First-principles data

At the DD-RSH-CAM level, tetragonal potassium niobate ((110) in-plane biaxial strain of +1%) shows a calculated band gap of 3.8 eV. At the PET-OMat-S (machine-learned potential) level, LaTiNi2Ge2 (P-3m1) shows a volume of 18 Å³ per atom. At the r2SCAN level, Na2SeO4 (Cmcm) (-1.5% uniaxial strain along [010]) shows a mean electron mass of 0.56 electron masses. According to vdW-DF2, hcp lutetium (uniaxial ε_[11-20] = +1.5%, ε⊥ = 0) has a density of states within about 0.2 eV of the Fermi level of 1.801 states/eV per atom, a mean Fermi velocity of 2.819 10⁵ m/s, an energy relative to the unstrained cell of 1.692 meV/atom and a uniaxial stress, positive in tension of 1.260 GPa.